Calculated properties

harmonic phonons (r2SCAN+U, with PBEsol+U's Born charges) gives Al3MoO6 (#206) a lowest q = 0 optical phonon wavenumber at the r2SCAN+U level (negative for an unstable mode) of 92 cm⁻¹, a r2SCAN+U maximum zone-center phonon frequency without the nonanalytic correction of 758 cm⁻¹, a minimum phonon frequency over cell-doubling q-points calculated with r2SCAN+U (negative values indicate imaginary modes) of 31 cm⁻¹, a lowest phonon frequency ω_min in r2SCAN+U (negative if imaginary, otherwise set to 0) of 0 cm⁻¹, a highest r2SCAN+U phonon frequency of 831 cm⁻¹ and a ⟨ωph⟩ (r2SCAN+U) of 444 cm⁻¹.